First-principles data

crystal; space group; system; method; calculated bandgap [eV]
C4H9NO4Se; Pc; +1.6% biaxial strain in the (001) plane; r2SCAN+D3(BJ); 4.14